Pd6CuAs [C2/m], Au substituting for Cu, 1 in 4 by hybrid DFT (HSE06) -> density of states within about 0.4 eV of the Fermi energy 0.422 states/eV per atom